Calculations on a (001)-oriented CsAlSe2 surface [C2/c] (11.1 Å thick) with rSCAN yield a conduction band minimum below the vacuum level of 2.37 eV.
Calculations on a (010)-oriented Na3BrI2 surface [Immm] (9.4 Å thick) with HSEsol yield a calculated direct band gap of 4.481 eV.
Calculations on a (100) film of MoB (about 8 Å thick) with optB86b-vdW yield an average DOS within approximately ±0.2 eV of the Fermi level of 0.642 states/eV per atom.
With OFR2, we obtain for a (100)-oriented ScMo5 surface [C2/m] (19.1 Å thick) an average DOS within approximately ±0.2 eV of the Fermi level of 0.854 states/eV per atom.